{"formula": "Ba-W co-doped m-ZrO2 (P21/c), 3.12 cat% Ba and 3.12 cat% W", "case": "zero pressure, one Zr30BaWO64 SQS", "xc": "r2SCAN+rVV10", "remark": "not checked against measurements", "arithmetic mean of the Voigt and Reuss bulk moduli [GPa]": 153, "VRH shear modulus [GPa]": 89}
{"formula": "Hf0.25Zr0.75O2 (polar orthorhombic Pca2₁) doped with Sr on 6.25% of the cation sublattice and charge-balanced by vacancies on 3.12% of O sites", "case": "zero pressure, one Zr23Hf7Sr2O62 SQS", "xc": "r2SCAN+rVV10", "remark": "not checked against measurements", "arithmetic mean of the Voigt and Reuss bulk moduli [GPa]": 193, "VRH shear modulus [GPa]": 96}
{"formula": "polar Pca2₁ HfO2 with cation-site fractions of 6.25% Ca and 12.5% Nb", "case": "zero pressure, one Hf26Nb4Ca2O64 SQS", "xc": "HSE06", "remark": "not checked against measurements", "arithmetic mean of the Voigt and Reuss bulk moduli [GPa]": 194, "VRH shear modulus [GPa]": 103}
{"formula": "polar o-phase HfO2 (Pca2_1) doped with Sr on 3.12% of cation sites, with 1.56% of the O sites vacant for charge compensation and a further 3.12% vacant uncompensated", "case": "zero pressure, one Hf31SrO61 SQS", "xc": "r²SCAN", "remark": "not checked against measurements", "arithmetic mean of the Voigt and Reuss bulk moduli [GPa]": 204, "VRH shear modulus [GPa]": 105}